We ran r2SCAN on CaMgHg2Zn3S7 (space group Cm) (at 1.5 GPa) and found that its calculated bandgap is 1.79 eV.